DFT results

Si0.5Ge0.5(100), with OH on each dimer's Si and H on its Ge, on alternate sides of the row, surface Si atom (bonded to O and 2 Si, and to I of the adsorbate; 1.6 Å below the adsorbate-free surface's top heavy atom) beside reacted SiH2I2 (split into H2ISi (on Ge) and I (on Si)), coverage 0.82 per nm² by r2SCAN ΔSCF on r2SCAN+rVV10 geometries (remark: its lab check passed, but had no case like this; one random arrangement of the alloy; other products may be lower) -> Si 2p3/2 core-level binding energy (CLBE, from the surface's pre-adsorption vacuum level, aligned to one measured peak) 105.13 eV, ΔBE(Si 2p3/2) vs. the substrate peak 1.50 eV, initial-state contribution to the Si 2p3/2 core-level shift relative to the substrate peak 0.96 eV, relaxation contribution to the Si 2p3/2 chemical shift with respect to the substrate peak 0.54 eV